DFT (PBEsol) gives cubic In<sub>2</sub>O [Pn-3m, No. 224] a DOS within ~0.2 eV of E<sub>F</sub> of 0.513 states/eV per atom, a C<sub>11</sub> of 75.46 GPa, a C<sub>12</sub> of 47.90 GPa and a C<sub>44</sub> of -8.54 GPa. DFT (LDA) predicts that A15 Ta<sub>3</sub>Si has a DOS within ~0.2 eV of E<sub>F</sub> of 1.033 states/eV per atom. DFT (LDA) gives a nanosheet of GeSb<sub>2</sub>S<sub>4</sub> (remark: doubtful: the gap is so narrow that the bands may be crossed or inverted) a calculated energy gap of 0.02 eV. In the lab, Zr2Si (I4/mcm) shows a density of 5.96 g/cm³ (C16 tetragonal) and a = 6.568 Å (CuAl2 type). DFT (PBEsol) predicts that tetragonal Zr<sub>2</sub>Si [I4/mcm, No. 140] has a D<sub>calc</sub> of 6.173 g/cm3, a ⟨d<sub>NN</sub>⟩ of 2.745 Å, an a of 6.559 Å, a unit-cell edge length c of 5.266 Å and a mean Zr-site bond distance (CN = 15) of 3.186 Å. PET-OMAD-S (machine-learned potential) gives monoclinic SnSi<sub>3</sub>CGe<sub>3</sub> [Cm, No. 8] (+1.5% biaxial strain in the (010) plane) a volume per atom of 19.6 Å³ per atom. MACE-MPA-0 (machine-learned potential) gives B2 LaHg a bulk modulus K of 48 GPa. DFT (PBEsol) predicts that trigonal Sn<sub>2</sub>C [P3m1, No. 156] has a calculated energy gap of 0.00 eV. PBE+U gives trigonal ZrSn<sub>3</sub>O<sub>8</sub> [P3m1, No. 156] a calculated min. direct gap of 1.598 eV.